{"formula": "gaseous Si(OH)(OEt)2", "case": "name: diethoxo(hydroxo)silicon", "xc": "ωB97X-D3(BJ)", "shortest Si-O distance (center to ligand) [Å]": 1.640, "longest Si-O distance (center to ligand) [Å]": 1.652, "smallest O-Si-O angle [degrees]": 107, "largest O-Si-O angle [degrees]": 110}
{"formula": "gaseous Si(OH)2(OMe)", "case": "name: dihydroxo(methoxo)silicon", "xc": "ωB97X-D3(BJ)", "shortest Si-O distance (center to ligand) [Å]": 1.637, "longest Si-O distance (center to ligand) [Å]": 1.648, "smallest O-Si-O angle [degrees]": 107, "largest O-Si-O angle [degrees]": 109}
{"formula": "gaseous Si(OMe)3(OiPr)⁺", "case": "doublet, cation of: isopropoxytrimethoxysilane", "xc": "ωB97X-D3(BJ)", "shortest Si-O distance (center to ligand) [Å]": 1.593, "longest Si-O distance (center to ligand) [Å]": 1.764, "smallest O-Si-O angle [degrees]": 100, "largest O-Si-O angle [degrees]": 118}
{"formula": "gaseous Si(OMe)3(OiPr)", "xc": "PBE0-D3(BJ)", "shortest Si-O distance (centre to ligand) [Å]": 1.622, "longest Si-O distance (centre to ligand) [Å]": 1.625, "intrinsic atomic orbital charge on the central Si [e]": 1.82, "Bader charge on the central Si [e]": 3.27}
{"formula": "gaseous SiO(OH)⁻", "case": "singlet, anion of: hydroxooxosilicon", "xc": "ωB97X-D3(BJ)", "shortest Si-O distance (center to ligand) [Å]": 1.562, "longest Si-O distance (center to ligand) [Å]": 1.725, "O-Si-O angle [degrees]": 108}
{"formula": "gaseous Si(OH)2(OMe)⁻", "case": "singlet, anion of: dihydroxo(methoxo)silicon", "xc": "ωB97X-D3(BJ)", "shortest Si-O distance (center to ligand) [Å]": 1.717, "longest Si-O distance (center to ligand) [Å]": 1.749, "smallest O-Si-O angle [degrees]": 95, "largest O-Si-O angle [degrees]": 102}
{"formula": "gaseous Si(OH)(OEt)2⁻", "case": "singlet, anion of: diethoxo(hydroxo)silicon", "xc": "ωB97X-D3(BJ)", "shortest Si-O distance (center to ligand) [Å]": 1.730, "longest Si-O distance (center to ligand) [Å]": 1.765, "smallest O-Si-O angle [degrees]": 93, "largest O-Si-O angle [degrees]": 101}
{"formula": "gaseous Si(OMe)3(StBu)⁻", "case": "doublet, in loosely held pieces, anion of: (tert-butanethiolato)trimethoxysilane", "xc": "ωB97X-D3(BJ)", "shortest Si-O distance [Å]": 1.670, "Si-S distance [Å]": 2.009}